Calculated properties

| crystal | space group | functional | total magnetic moment per atom [μB per atom] |
|---|---|---|---|
| YSCl | Pnma | r2SCAN+D4 | 0.0 |
| MnI2 | I-42d | r2SCAN+rVV10 | 0.0 |
| Cd2Pd3TiH | P4/mmm | GGA-PBEsol | 0.0 |
| PtMg2Sb | Fm-3m | r²SCAN | 0.0 |